DFT results

[r2SCAN, static, by perturbation theory] Ca2SnS4 (Ama2): powder's static d = 10.04 pm/V, static d for like polarisations in the best direction = 16.53 pm/V
[r2SCAN, static, by perturbation theory] Li3BeTeCl3 (R3m): powder's static d = 4.12 pm/V, static d for like polarisations in the best direction = 5.30 pm/V
[r2SCAN, static, by perturbation theory] RbTaO2(OH)2 (P31m): powder's static d = 4.78 pm/V, static d for like polarisations in the best direction = 9.35 pm/V
[r2SCAN, static, by perturbation theory] aluminium monoxycarbide (Pna21): powder's static d = 1.52 pm/V, static d for like polarisations in the best direction = 3.05 pm/V
[r2SCAN, static, by perturbation theory] LiCdBSe3 (Cc): powder's static d = 18.39 pm/V, largest static d for like polarisations = 27.41 pm/V
[r2SCAN, static, by perturbation theory] RbSb3O4I2 (P1): powder's static d = 9.40 pm/V, static d for like polarisations in the best direction = 12.94 pm/V
[r2SCAN, static, by perturbation theory] rubidium molybdenyl iodate (Pna21): powder's static d = 6.30 pm/V, static d for like polarisations in the best direction = 10.09 pm/V
[r2SCAN, static, by perturbation theory] sodium yttrium diphosphate (P21): powder's static d = 0.28 pm/V, static d for like polarisations in the best direction = 0.45 pm/V
[r2SCAN, static, by perturbation theory] GaThSbO6 (P312): powder's static d = 0.96 pm/V, largest static d for like polarisations = 1.39 pm/V
[r2SCAN, static, by perturbation theory] sodium tin trifluoride (R3c): powder's static d = 1.39 pm/V, static d for like polarisations in the best direction = 2.57 pm/V
[r2SCAN, static, by perturbation theory] ZnAu2BrCl3 (Ima2): powder's static d = 2.24 pm/V, static d for like polarisations in the best direction = 3.92 pm/V
[r2SCAN, static, by perturbation theory] BaTiSi2O7 (P4bm): powder's static d = 4.74 pm/V, static d for like polarisations in the best direction = 7.67 pm/V
[r2SCAN, static, by perturbation theory] Rb4Be3P3Br (P-6m2): powder's static d = 4.11 pm/V, static d for like polarisations in the best direction = 5.95 pm/V
[r2SCAN, static, by perturbation theory] Pb4Sn(CO3)5 (P1): powder's static d = 5.78 pm/V, static d for like polarisations in the best direction = 8.74 pm/V
[r2SCAN, static, by perturbation theory] SrTeO3 (P1): powder's static d = 2.76 pm/V, static d for like polarisations in the best direction = 4.40 pm/V
[PBEsol, static, by perturbation theory] PON (Cc): powder's static d = 2.91 pm/V, largest static d for like polarisations = 5.01 pm/V
[r2SCAN, static, by perturbation theory] hemimorphite (Zn4Si2O7(OH)2·H2O): powder's static d = 0.30 pm/V, static d for like polarisations in the best direction = 0.69 pm/V